Computed values

- Y4SnSbS2 [P2/m, No. 10]: HSE06 polycrystalline shear wave velocity 2.842 km s⁻¹, θ_D from elastic constants 319.4 K
- Ir10CoNi [Cm, No. 8]: PET-OMat-S (machine-learned potential) polycrystalline shear wave velocity 2.454 km s⁻¹, θ_D from elastic constants 339.0 K
- CdGa2SnO6 [C2/c, No. 15]: PBEsol polycrystalline shear wave velocity 2.517 km s⁻¹, θ_D from elastic constants 352.2 K
- Zr3Ti5Co2Ag6 [I4mm, No. 107]: EAM (force field) (remark: doubtful: it relaxed to a cell whose proportions differ from the given one's by over 8%) polycrystalline shear wave velocity 2.072 km s⁻¹, θ_D from elastic constants 267.2 K
- Y2Sc2GeBiTe2 [P2/m]: HSE06 polycrystalline shear wave velocity 2.547 km s⁻¹, θ_D from elastic constants 280.2 K
- Ba6ScPbO2 [Fm-3m]: MACE-MPA-0 (machine-learned potential) polycrystalline shear wave velocity 1.647 km s⁻¹, θ_D from elastic constants 166.8 K
- In4SiCS2 [I-42m, No. 121]: PBE0+SOC polycrystalline shear wave velocity 2.603 km s⁻¹, θ_D from elastic constants 301.5 K
- TiNb5C2As2 [Amm2, No. 38]: PET-MAD-S 1.6 (machine-learned potential) polycrystalline shear wave velocity 3.370 km s⁻¹, θ_D from elastic constants 457.8 K